* Ta₈Te₃ (space group R3̄m, #166): MACE-MPA-0 (machine-learned potential) (remark: doubtful: it includes the strain energy of another functional's geometry) E_f 0.27 eV/atom